Calculated properties

- N on O's site near the interface of amorphous Al2O3 on amorphous InGaZn4O7, 0.0 Å into the amorphous Al2O3 from interface 1, at a site bonded to 2 Al + 2 Zn: TASK (remark: one site in one model; a metastable level in HSE06; the glass itself may hold the carrier; not converged with the cell's size; the same calculation in HSE06 missed its lab check) (+1/0) charge transition level above the VBM of amorphous InGaZn4O7 0.83 eV
- oxygen vacancy near the a-HfO2/a-InGaZn4O7 interface, distance from interface 1 into the amorphous InGaZn4O7: 2.7 Å: HSE06 (remark: one site in one model; one charge is only metastable; includes a wider rearrangement of the stack; an unsure charge correction; a lower structure may be missing; this method missed its lab check) (+2/+1) charge transition level above the VBM of amorphous InGaZn4O7 4.50 eV